DFT results

Pt1 Se2 Te2 Zr1 in P3m1, trigonal, +1.5% strain along [112̄0], no Poisson relaxation | rVV10 | lowest q = 0 optical phonon frequency ν_opt (minus sign if imaginary) 25.56 1/cm
Co1 Ni4 Pd1 in F4̄3m, cubic | vdW-DF-cx | volume per atom 11.5 Å³ per atom
Cu1 Mn1 N1 Ni2 in P4/mmm, tetragonal | DFT-LDA (remark: not the ground state) | volume per atom 10.1 Å³ per atom
K3 Nb1 O4 in Imm2, orthorhombic | SCAN+rVV10 | calculated smallest valence-to-conduction band gap at the same k-point 3.260 eV
Ge1 S1 Sc2 in R3̄m, rhombohedral | r²SCAN | N(E) within ~0.2 eV of E_F 0.219 states/eV per atom | mean Fermi speed 5.189 10⁵ m/s
Cl4 Pd1 Sr1 in I4/mcm, tetragonal | TM | formation enthalpy -1.58 eV atom⁻¹
Al1 As5 Ga2 In2 in Imm2, orthorhombic | HSE | electron effective mass 0.06 mₑ
scandium vanadate in P2/c, monoclinic | DFT-LDA | formation enthalpy -3.32 eV atom⁻¹
Ag1 Ga1 Pt2 in P4/mmm, tetragonal | r²SCAN | Debye temperature from elastic constants 254.9 K
Au1 Ca4 in Pm3̄m, cubic | DFT-LDA | volume per atom 35.5 Å³ per atom
Tl2CaF4 in I4/mmm | PET-MAD-S 1.6 (machine-learned potential) | lowest q = 0 optical phonon frequency ν_opt (minus sign if imaginary) -37.07 1/cm
InGa5P3Sb3 in P3m1 | GAM (remark: doubtful: differences from other cells or methods may come from unequal k-meshes, smearings or other settings; without LO-TO splitting) | maximum zone-center phonon frequency (no LO-TO splitting) 339 1/cm
Ba2Ag2Bi2SeS5 in Pm | PBEsol+D3 (remark: doubtful: it includes the strain energy of another functional's geometry) | formation enthalpy -0.96 eV atom⁻¹
Cd1 Mg3 S1 Te4 Zn1 in Cm, monoclinic | MACE-MPA-0 (machine-learned potential) | volume per atom 31.7 Å³ per atom
HgCd4Se4Te in Imm2 | Stillinger-Weber (force field) | VRH shear modulus G 25.21 GPa | Young's modulus E in the Hill approximation 64.75 GPa | polycrystalline Poisson's ratio ν (Hill average) 0.284 | polycrystalline longitudinal sound velocity 3.652 km s⁻¹ | shear sound speed (polycrystalline) 2.005 km s⁻¹ | Debye temperature from elastic constants 216.7 K
F6 Mn1 V1 in R3̄, rhombohedral | GGA-PBEsol | N(E) within ~0.2 eV of E_F 0.840 states/eV per atom | spin polarisation in the vicinity of the Fermi level 100 % | VRH shear modulus G 25.68 GPa | Young's modulus E in the Hill approximation 54.99 GPa | C11 46.91 GPa | C12 -11.66 GPa